Al2SbBr [P-6m2]
functional: LDA
enthalpy of formation: -0.07 eV atom⁻¹

ZrPt₃Si₂Ge₂ [Pm, monoclinic]
functional: TPSS
remark: doubtful: it includes the strain energy of another functional's geometry
enthalpy of formation: -0.49 eV atom⁻¹

yttrium tantalum oxide (Y₃TaO₇) [C222₁, orthorhombic]
functional: PBE
remark: doubtful: it includes the strain energy of another functional's geometry
enthalpy of formation: -3.41 eV atom⁻¹

Cd-Ce-Pd compound CdCePd [P-62m, hexagonal]
functional: PBEsol
enthalpy of formation: -0.52 eV atom⁻¹

Tl₂BiAsSnS₆ [P3, trigonal]
functional: LDA
enthalpy of formation: -0.38 eV atom⁻¹

ordered PbS₀.₂₅Se₀.₅Te₀.₂₅ [Pmm2, orthorhombic]
functional: r2SCAN
remark: doubtful: it includes the strain energy of another functional's geometry
enthalpy of formation: -0.59 eV atom⁻¹

Al5P4As [I-4]
functional: PBEsol
enthalpy of formation: -0.55 eV atom⁻¹

lanthanum iron aluminum oxide (La₂FeAlO₆) [P4/mmm, tetragonal]
functional: PBEsol
enthalpy of formation: -2.93 eV atom⁻¹

Co-Ag-Al compound Co₂AgAl [P-6m2, hexagonal]
functional: PBE
enthalpy of formation: 0.10 eV atom⁻¹

Ga4C3 [R-3m]
functional: AM05
enthalpy of formation: 0.53 eV atom⁻¹

La-Rh-In compound La₂RhIn₈ [P4/mmm, tetragonal]
functional: r2SCAN
enthalpy of formation: -0.59 eV atom⁻¹

Co3Ir2Si10 [R-3m]
functional: r2SCAN
enthalpy of formation: -0.44 eV atom⁻¹